Simulation summary

* Tb2RhSi3 (space group No. 194): r²SCAN plasma frequency 2.72 eV, RMS Fermi velocity 4.72 ×10⁵ m/s, figure of merit ρ_0λ 34.1 ×10⁻¹⁶ Ω m², lowest plasma frequency ω_p 2.63 eV, highest plasma frequency ω_p in any direction 2.77 eV, product of resistivity and electron mean free path along the most favourable axis 32.0 ×10⁻¹⁶ Ω m²
* ScCoRu (space group No. 74): r²SCAN plasma frequency 3.77 eV, RMS Fermi velocity 4.17 ×10⁵ m/s, figure of merit ρ_0λ 15.4 ×10⁻¹⁶ Ω m², lowest plasma frequency ω_p 2.97 eV, highest plasma frequency ω_p in any direction 4.28 eV, product of resistivity and electron mean free path along the most favourable axis 12.1 ×10⁻¹⁶ Ω m²
* AgIn4SnS8 (space group No. 160): r²SCAN plasma frequency 2.04 eV, RMS Fermi velocity 4.39 ×10⁵ m/s, figure of merit ρ_0λ 53.9 ×10⁻¹⁶ Ω m², lowest plasma frequency ω_p 1.84 eV, highest plasma frequency ω_p in any direction 2.14 eV, product of resistivity and electron mean free path along the most favourable axis 47.9 ×10⁻¹⁶ Ω m²
* MnPd6Pt (space group Fm-3m): r²SCAN plasma frequency 5.70 eV, RMS Fermi velocity 4.33 ×10⁵ m/s, figure of merit ρ_0λ 7.97 ×10⁻¹⁶ Ω m², spin polarization of the current -1 %
* Sc4NiAl (space group F-43m): r²SCAN plasma frequency 1.02 eV, RMS Fermi velocity 0.99 ×10⁵ m/s, figure of merit ρ_0λ 54.4 ×10⁻¹⁶ Ω m², spin polarization of the current 0.0 %
* Hf2SiP3 (space group No. 115): r²SCAN plasma frequency 4.11 eV, RMS Fermi velocity 6.72 ×10⁵ m/s, figure of merit ρ_0λ 21.1 ×10⁻¹⁶ Ω m², lowest plasma frequency ω_p 1.91 eV, highest plasma frequency ω_p in any direction 4.84 eV, product of resistivity and electron mean free path along the most favourable axis 15.6 ×10⁻¹⁶ Ω m²
* Nb2Mn21C6 (space group No. 225): r²SCAN plasma frequency 1.27 eV, RMS Fermi velocity 1.07 ×10⁵ m/s, figure of merit ρ_0λ 36.0 ×10⁻¹⁶ Ω m², spin polarization of the current 7 %
* ScNbMo14 (space group No. 65): r²SCAN plasma frequency 5.89 eV, RMS Fermi velocity 6.64 ×10⁵ m/s, figure of merit ρ_0λ 10.4 ×10⁻¹⁶ Ω m², lowest plasma frequency ω_p 5.64 eV, highest plasma frequency ω_p in any direction 6.19 eV, product of resistivity and electron mean free path along the most favourable axis 9.53 ×10⁻¹⁶ Ω m²
* RbTe2O6 (space group Fd-3m): r²SCAN plasma frequency 1.45 eV, RMS Fermi velocity 6.06 ×10⁵ m/s, figure of merit ρ_0λ 150 ×10⁻¹⁶ Ω m²
* Cu2NiSn (space group No. 123): r²SCAN plasma frequency 7.07 eV, RMS Fermi velocity 7.95 ×10⁵ m/s, figure of merit ρ_0λ 7.97 ×10⁻¹⁶ Ω m², lowest plasma frequency ω_p 6.39 eV, highest plasma frequency ω_p in any direction 7.38 eV, product of resistivity and electron mean free path along the most favourable axis 7.69 ×10⁻¹⁶ Ω m²
* La4FeRu3As4O4 (space group No. 111): r²SCAN plasma frequency 1.76 eV, RMS Fermi velocity 3.67 ×10⁵ m/s, figure of merit ρ_0λ 59.1 ×10⁻¹⁶ Ω m², lowest plasma frequency ω_p 0.23 eV, highest plasma frequency ω_p in any direction 2.15 eV, product of resistivity and electron mean free path along the most favourable axis 39.6 ×10⁻¹⁶ Ω m²
* La2SnO2 (space group I4/mmm): r²SCAN plasma frequency 4.04 eV, RMS Fermi velocity 6.86 ×10⁵ m/s, figure of merit ρ_0λ 26.9 ×10⁻¹⁶ Ω m², lowest plasma frequency ω_p 0.59 eV, highest plasma frequency ω_p in any direction 4.92 eV, product of resistivity and electron mean free path along the most favourable axis 18.6 ×10⁻¹⁶ Ω m²